Simulation summary

formula; symmetry; method; result
monoclinic K2Cu2ThTe4; C2/m, No. 12; r2SCAN+rVV10; "conduction-band density-of-states effective mass 0.78 mₑ; effective density of states at the conduction band edge at room temperature 1.7e+19 cm^-3; ΔE to next CB 1.03 eV; hole effective mass 0.68 mₑ; hole DOS effective mass 1.6 mₑ; effective density of states in the valence band at room temperature 5.2e+19 cm^-3"
rhombohedral Ca3(AsO4)2; R-3m, No. 166; r2SCAN meta-GGA; "conduction-band density-of-states effective mass 0.45 mₑ; effective density of states at the conduction band edge at room temperature 7.6e+18 cm^-3; ΔE to next CB 0.95 eV; hole effective mass 3.2 mₑ; hole DOS effective mass 6.0 mₑ; effective density of states in the valence band at room temperature 3.7e+20 cm^-3"
cubic Zr6AsCl15; Im-3m, No. 229; r2SCAN meta-GGA; "conduction-band density-of-states effective mass 5.6 mₑ; effective density of states at the conduction band edge at room temperature 3.3e+20 cm^-3; ΔE to next CB 0.00 eV; hole effective mass 2.1 mₑ; hole DOS effective mass 7.5 mₑ; effective density of states in the valence band at room temperature 5.1e+20 cm^-3"
triclinic C13H9Fe2NO6S; P-1, No. 2; r2SCAN+rVV10; "conduction-band density-of-states effective mass 8.4 mₑ; effective density of states at the conduction band edge at room temperature 6.1e+20 cm^-3; ΔE to next CB 0.00 eV; hole DOS effective mass 20 mₑ; effective density of states in the valence band at room temperature 2.2e+21 cm^-3; VB1–VB2 splitting 0.03 eV"
rhombohedral BaIn2As2O7; R32, No. 155; r2SCAN meta-GGA; "conduction-band density-of-states effective mass 1.3 mₑ; effective density of states at the conduction band edge at room temperature 3.5e+19 cm^-3; ΔE to next CB 0.95 eV; hole effective mass 5.3 mₑ; hole DOS effective mass 13 mₑ; effective density of states in the valence band at room temperature 1.2e+21 cm^-3"
hexagonal RbAgBrF; P-6m2, No. 187; r2SCAN+rVV10; "conduction-band density-of-states effective mass 0.32 mₑ; effective density of states at the conduction band edge at room temperature 4.5e+18 cm^-3; ΔE to next CB 4.00 eV; hole effective mass 1.4 mₑ; hole DOS effective mass 2.9 mₑ; effective density of states in the valence band at room temperature 1.3e+20 cm^-3"
monoclinic NiP2; -; r2SCAN meta-GGA; "conduction-band density-of-states effective mass 0.49 mₑ; effective density of states at the conduction band edge at room temperature 8.7e+18 cm^-3; ΔE to next CB 0.79 eV; hole effective mass 0.59 mₑ; hole DOS effective mass 4.8 mₑ; effective density of states in the valence band at room temperature 2.6e+20 cm^-3"
orthorhombic C9H6O; P2_12_12_1, No. 19; r2SCAN+rVV10; "conduction-band density-of-states effective mass 5.8 mₑ; effective density of states at the conduction band edge at room temperature 3.5e+20 cm^-3; ΔE to next CB 0.00 eV; hole effective mass 1.6 mₑ; hole DOS effective mass 4.4 mₑ; effective density of states in the valence band at room temperature 2.3e+20 cm^-3"
triclinic C10H7ClN4; P-1, No. 2; r2SCAN+rVV10; "conduction-band density-of-states effective mass 7.9 mₑ; effective density of states at the conduction band edge at room temperature 5.6e+20 cm^-3; ΔE to next CB 0.03 eV; hole effective mass 11 mₑ; hole DOS effective mass 12 mₑ; effective density of states in the valence band at room temperature 1.1e+21 cm^-3"
tetragonal MnTa2O6; P4_2/mnm, No. 136; r2SCAN+U; "conduction-band density-of-states effective mass 2.5 mₑ; effective density of states at the conduction band edge at room temperature 9.7e+19 cm^-3; CB1–CB2 separation within the CBM spin channel 0.05 eV; hole effective mass 4.6 mₑ; hole DOS effective mass 3.6 mₑ; effective density of states in the valence band at room temperature 1.7e+20 cm^-3"
orthorhombic CsCeZnTe3; Cmcm, No. 63; r2SCAN+rVV10; "conduction-band density-of-states effective mass 18 mₑ; effective density of states at the conduction band edge at room temperature 1.9e+21 cm^-3; CB1–CB2 separation within the CBM spin channel 0.00 eV; hole DOS effective mass 29 mₑ; effective density of states in the valence band at room temperature 3.8e+21 cm^-3; energy offset ΔE to the next same-spin valence band 0.00 eV"
MnAsO4; Cc; r2SCAN+U; "conduction-band density-of-states effective mass 4.8 mₑ; effective density of states at the conduction band edge at room temperature 2.6e+20 cm^-3; CB1–CB2 separation within the CBM spin channel 0.00 eV; energy separation to the opposite-spin conduction band minimum 0.26 eV; hole effective mass 2.5 mₑ; hole DOS effective mass 2.7 mₑ"
orthorhombic Rb2Mo2O7; Ama2, No. 40; r2SCAN meta-GGA; "conduction-band density-of-states effective mass 15 mₑ; effective density of states at the conduction band edge at room temperature 1.4e+21 cm^-3; ΔE to next CB 0.00 eV; hole effective mass 13 mₑ; hole DOS effective mass 9.5 mₑ; effective density of states in the valence band at room temperature 7.3e+20 cm^-3"
triclinic C20H18B2N2O12; P-1, No. 2; r2SCAN+rVV10; "conduction-band density-of-states effective mass 6.1 mₑ; effective density of states at the conduction band edge at room temperature 3.8e+20 cm^-3; ΔE to next CB 0.52 eV; hole effective mass 22 mₑ; hole DOS effective mass 15 mₑ; effective density of states in the valence band at room temperature 1.5e+21 cm^-3"
orthorhombic CaZnNp2O8; Cmmm, No. 65; r2SCAN meta-GGA; "conduction-band density-of-states effective mass 5.4 mₑ; effective density of states at the conduction band edge at room temperature 3.2e+20 cm^-3; CB1–CB2 separation within the CBM spin channel 0.00 eV; hole effective mass 32 mₑ; hole DOS effective mass 16 mₑ; effective density of states in the valence band at room temperature 1.6e+21 cm^-3"
tetragonal Rb2AgF6; I4/mmm, No. 139; r2SCAN meta-GGA; "conduction-band density-of-states effective mass 2.8 mₑ; effective density of states at the conduction band edge at room temperature 1.2e+20 cm^-3; CB1–CB2 separation within the CBM spin channel 0.31 eV; hole effective mass 29 mₑ; hole DOS effective mass 13 mₑ; effective density of states in the valence band at room temperature 1.2e+21 cm^-3"